DFT results

formula  space group  case  functional  remark  work function φ [eV]
ordered Ga0.5Al0.5Se  -  Bi-for-Se substitution (next to 3 Ga) in a sheet, dopant: Bi, 5.56%  N12  doubtful  4.72
Ta-Mo compound Ta2Mo5  I4/mmm  (101) surface plane, 9.4 Å thin film  SOGGA  -  3.74
Au-In compound Au2In  -  (101) film, about 9 Å thick, with copper in place of the outermost indium  DFT (PBEsol)  -  5.32
Ba2TaAs3  Cmcm  (100) surface, 19.2 Å film  HSE06 hybrid DFT  -  2.03
Zr-Ru-Pd compound Zr6Ru5Pd  Immm  (001) surface plane, 13.8 Å thin film  DFT (PBEsol)  -  4.15
Rh-Pt compound Rh2Pt  Pnma  (100) surface plane, 5.4 Å thin film  r²SCAN+SOC  -  4.95
Ca-Mg-Cu compound CaMg5Cu2  Immm  (010) surface plane, 8.2 Å thin film  HSE06 hybrid DFT  -  3.31
NpSe3  P21/m  sheet, 2 layers  r²SCAN+D3(BJ)  doubtful  5.32
BaIrAs2  Cmcm  (001) surface, 6.8 Å film  HSE06 hybrid DFT  -  3.33
Mn2ZnC  P63/mmc  (10-10) surface, 9.7 Å film  HSE06 hybrid DFT  -  3.43
nickel silicide (Ni3Si4)  C2/m  (010) surface plane, 9.0 Å thin film  HSE06 hybrid DFT  -  4.97
NbNiTe5  Cmcm  sheet, 1 layer  HSEsol  doubtful  5.01